Simulation summary

* tetragonal RuO<sub>2</sub> in P4<sub>2</sub>/mnm, tetragonal, F bound to the Ru vacancy, F adjacent to 2 Ru and 2 O, with off-site displacement of host O: r2SCAN+rVV10 on rescaled r2SCAN geometries (remark: not checked against measurements; run without spin, though r2SCAN would give the crystal moments) interstitial F–vacancy binding energy without zero-point correction (positive = attractive) 2.10 eV, E<sub>b</sub>(F–vacancy) for interstitial F (positive = bound, incl. r²SCAN ZPE) 2.11 eV